{"formula": "BiLa2Mg2OSb", "sg": "Cmcm, No. 63", "xc": "PBEsol", "electronic DOS in a window of about ±0.4 eV centered on the Fermi energy [states/eV per atom]": 0.463, "energy of mixing ΔE_mix (reference states: Mg2La2Sb2O and Mg2La2Bi2O, both in space group I4/mmm) [meV/atom]": 2.507}